Cs/1H-WS2 free-standing monolayer with two adjacent top-face S monovacancies (one Cs atom), at its adsorption site for approach from above, sheet supercell of 79 atoms by r2SCAN+rVV10 → HOMO level, with the atom-side vacuum level as zero -4.07 eV, lowest unoccupied eigenvalue aligned to the electrostatic vacuum potential on the atom's side -3.70 eV
Cd/1H-WSe2 free-standing monolayer with a four-Se vacancy cluster made of two adjacent empty columns (one Cd atom), adsorption configuration, supercell of 77 atoms excluding the adatom by HSE06+rVV10 on r2SCAN+rVV10 geometries → HOMO level, with the atom-side vacuum level as zero -5.27 eV, lowest unoccupied eigenvalue aligned to the electrostatic vacuum potential on the atom's side -4.20 eV